First-principles data

thortveitite-type magnesium diarsenate, (110) surface, d_slab = 5.1 Å
functional: SevenNet-0+D3(BJ) (machine-learned potential)
E_surf: 0.8 J/m2